First-principles data

According to r2SCAN meta-GGA, Hg2SnF6 (space group P-31m) has a lowest optical-branch frequency at the BZ center (negative for an imaginary mode) of -112.0 cm-1.
According to MACE-MPA-0 (machine-learned potential), Ni2IrFe (space group Pmm2) has a lowest optical-branch frequency at the BZ center (negative for an imaginary mode) of 109.7 cm-1.